Computed values

r2SCAN+rVV10 gives CsI (Fm-3m) an E_form of -1.76 eV atom⁻¹. Measurements on CsI (Pm-3m) find a formation enthalpy of -337 kJ/mol (298 K).
r2SCAN+rVV10 gives BiInSnCl6 (P-31c) an E_form of -1.13 eV atom⁻¹.